Calculations on ZrNi4Ga3 (R-3m) with r2SCAN yield a zz component of the Zr electric-field-gradient tensor in its principal axis system of -4.69 ×10²¹ V/m², a η$_Q$(Zr) of 0.00, an absolute value of eQV_zz/h at the zirconium nucleus of 20.0 MHz and a highest NQR transition frequency for Zr of 5.99 MHz.
Calculations on LaIrSi (P21/c) with r2SCAN yield a zz component of the La electric-field-gradient tensor in its principal axis system of -3.52 ×10²¹ V/m², a η$_Q$(La) of 0.97, an absolute value of eQV_zz/h at the lanthanum nucleus of 17.5 MHz, a highest NQR transition frequency for La of 3.38 MHz, a zz component of the Si electric-field-gradient tensor in its principal axis system of -4.49 ×10²¹ V/m² and a η$_Q$(Si) of 0.84.
Calculations on Hf$_3$TaRh$_2$ (P4/mmm) with r2SCAN yield a zz component of the Ta electric-field-gradient tensor in its principal axis system of 28.3 ×10²¹ V/m², a η$_Q$(Ta) of 0.00, an absolute value of eQV_zz/h at the tantalum nucleus of 2172 MHz, a highest NQR transition frequency for Ta of 465 MHz, a zz component of the Rh electric-field-gradient tensor in its principal axis system of -5.38 ×10²¹ V/m² and a η$_Q$(Rh) of 0.00.
With r2SCAN, we obtain for ScTi$_2$Zn$_3$ (P4/mmm) a zz component of the Sc electric-field-gradient tensor in its principal axis system of -1.28 ×10²¹ V/m², a η$_Q$(Sc) of 0.37, an absolute value of eQV_zz/h at the scandium nucleus of 6.78 MHz, a highest NQR transition frequency for Sc of 1.43 MHz, a zz component of the Ti electric-field-gradient tensor in its principal axis system of -0.57 ×10²¹ V/m² and a η$_Q$(Ti) of 0.14.
With r²SCAN+U, we obtain for Sr$_{10}$Mg$_2$Fe$_3$Mo$_5$O$_{30}$ (P-1) a zz component of the Mg electric-field-gradient tensor in its principal axis system of -0.62 ×10²¹ V/m², a η$_Q$(Mg) of 0.78, an absolute value of eQV_zz/h at the magnesium nucleus of 2.97 MHz and a highest NQR transition frequency for Mg of 0.816 MHz.
Calculations on NiFeO(PO$_4$) (Pnma) with r²SCAN+U yield a zz component of the Ni electric-field-gradient tensor in its principal axis system of 4.62 ×10²¹ V/m², a η$_Q$(Ni) of 0.49, an absolute value of eQV_zz/h at the nickel nucleus of 18.1 MHz, a highest NQR transition frequency for Ni of 9.40 MHz, a zz component of the Fe electric-field-gradient tensor in its principal axis system of -7.77 ×10²¹ V/m² and a η$_Q$(Fe) of 0.42.
Calculations on Mg$_4$RhCu (I422) with r2SCAN yield a zz component of the Cu electric-field-gradient tensor in its principal axis system of -9.43 ×10²¹ V/m², a η$_Q$(Cu) of 0.00, an absolute value of eQV_zz/h at the copper nucleus of 50.2 MHz and a highest NQR transition frequency for Cu of 25.1 MHz.
Calculations on CsRb$_2$I$_2$Br (I4/mmm) with r²SCAN+rVV10 yield a zz component of the Cs electric-field-gradient tensor in its principal axis system of -0.49 ×10²¹ V/m², a η$_Q$(Cs) of 0.00, an absolute value of eQV_zz/h at the cesium nucleus of 0.041 MHz, a highest NQR transition frequency for Cs of 0.009 MHz, a zz component of the Rb electric-field-gradient tensor in its principal axis system of 0.149 ×10²¹ V/m² and a η$_Q$(Rb) of 0.00.
Calculations on AlSiPo (R-3m) with r²SCAN+rVV10 yield a zz component of the Po electric-field-gradient tensor in its principal axis system of -7.62 ×10²¹ V/m² and a η$_Q$(Po) of 0.00.
With r²SCAN+rVV10, we obtain for BaSeS$_2$ (P-42$_1$m) a zz component of the Ba electric-field-gradient tensor in its principal axis system of -1.50 ×10²¹ V/m², a η$_Q$(Ba) of 0.00, an absolute value of eQV_zz/h at the barium nucleus of 8.54 MHz, a highest NQR transition frequency for Ba of 4.27 MHz, a zz component of the Se electric-field-gradient tensor in its principal axis system of -58.7 ×10²¹ V/m² and a η$_Q$(Se) of 0.41.
With r²SCAN+rVV10, we obtain for C$_{14}$H$_{14}$BrNO$_3$ (P-1) a zz component of the N electric-field-gradient tensor in its principal axis system of -6.57 ×10²¹ V/m², a η$_Q$(N) of 0.42, an absolute value of eQV_zz/h at the nitrogen nucleus of 3.25 MHz, a highest NQR transition frequency for N of 2.77 MHz, a zz component of the Br electric-field-gradient tensor in its principal axis system of 67.9 ×10²¹ V/m² and a η$_Q$(Br) of 0.08.
Calculations on Ba$_4$ZnTiTa$_2$O$_{12}$ (I4$_1$/amd) with r2SCAN yield a zz component of the Ba electric-field-gradient tensor in its principal axis system of -3.07 ×10²¹ V/m², a η$_Q$(Ba) of 0.24, an absolute value of eQV_zz/h at the barium nucleus of 17.5 MHz, a highest NQR transition frequency for Ba of 8.83 MHz, a zz component of the Zn electric-field-gradient tensor in its principal axis system of 3.38 ×10²¹ V/m² and a η$_Q$(Zn) of 0.00.
With r2SCAN, we obtain for LaRhIrSnP (P4/nmm) a zz component of the Sn electric-field-gradient tensor in its principal axis system of -12.7 ×10²¹ V/m², a η$_Q$(Sn) of 0.00, a zz component of the P electric-field-gradient tensor in its principal axis system of -3.52 ×10²¹ V/m² and a η$_Q$(P) of 0.00.
With r2SCAN, we obtain for chalcopyrite NaPN$_2$ (I-42d) a zz component of the N electric-field-gradient tensor in its principal axis system of 6.13 ×10²¹ V/m², a η$_Q$(N) of 0.10, an absolute value of eQV_zz/h at the nitrogen nucleus of 3.03 MHz and a highest NQR transition frequency for N of 2.35 MHz.
With r²SCAN+U, we obtain for RbCr3O8 (C2/m) a zz component of the Rb electric-field-gradient tensor in its principal axis system of -4.66 ×10²¹ V/m², a η$_Q$(Rb) of 0.16, an absolute value of eQV_zz/h at the rubidium nucleus of 15.0 MHz and a highest NQR transition frequency for Rb of 7.55 MHz.
Calculations on ScTi3Sn2C2 (P3m1) with r2SCAN yield a zz component of the Sc electric-field-gradient tensor in its principal axis system of 1.68 ×10²¹ V/m², a η$_Q$(Sc) of 0.00, an absolute value of eQV_zz/h at the scandium nucleus of 8.93 MHz and a highest NQR transition frequency for Sc of 1.91 MHz.